Simulation summary

We ran optB88-vdW on rev-vdW-DF2 geometries on an ordered monolayer of the phosphonic acid C12H24F3O3P (R-PO(OH)2 → RPO3H* + H*, R = 12,12,12-trifluorododecyl, H* on a surface anion) on bare α-Al2O3(0001) slab (remark: this kind of calculation missed its lab check; at one density or more, includes a rearrangement of the surface; at one density or more, protons moved, so the layer isn't quite the equation's product) and found that its packing density with the lowest energy per molecule (out of 2.56, 3.41 and 3.83) is 2.56 molecules/nm².